1. amorphous SiO2 on amorphous InGaZnO4, In atom (bonded to 4 O at 1.95 to 2.19 Å; 3.0 Å from the defect's centre; 0.4 Å into the amorphous SiO2 from the interface) at an O vacancy with added F (charge +1; 1.3 Å into the amorphous InGaZnO4 from the interface) in a stack: HSE06 (remark: one small model of the interface; includes a wider rearrangement of the stack) ground-state In partial charge from intrinsic atomic orbitals 1.35 e